First-principles data

compound; functional; equilibrium charge state at midgap [e]
Au_Mo in free-standing monolayer 2H-MoS2; r²SCAN+rVV10; 0.00